First-principles data

r²SCAN+SOC predicts that a neutral Pd vacancy (next to 3 Ca, 5 Pd and 3 Sb) in Ca2Pd9Sb4 (P-3m1) (45-atom cell, from the pure elements) (remark: doubtful: it includes the strain energy of another functional's geometry) has a formation energy E<sub>f</sub> of -0.06 eV.
DFT-r2SCAN gives a neutral Ge vacancy (site 2 of 5) in Ge5Si5C2 (P1) (48-atom cell, from the pure elements) a formation energy E<sub>f</sub> of 1.17 eV.
DFT (LDA) gives a neutral vacancy on the P sublattice (VP) (site 2 of 3) in ordered InP<sub>0.5</sub>Sb<sub>0.5</sub> (#6) (24-atom cell, μ<sub>i</sub> = μ<sub>i</sub>(pure element)) (remark: doubtful: it includes the strain energy of another functional's geometry) a formation energy E<sub>f</sub> of 2.46 eV.
PET-OMat-S (machine-learned potential) gives a neutral vacancy on the Hg sublattice (VHg) (site 1 of 2) in Hg<sub>2</sub>Cd<sub>5</sub>Te<sub>7</sub> (#8) (42-atom cell, μ<sub>i</sub> = μ<sub>i</sub>(pure element)) a formation energy E<sub>f</sub> of 1.52 eV.